Within r2SCAN, orthorhombic manganese iron silicide (MnFeSi) (Pnma) is found to have an energy of formation of -0.35 eV/atom.
trigonal manganese technetium oxide (Mn2TcO6) (P-31m) was studied in r2SCANh, where its energy of formation equals -1.85 eV/atom.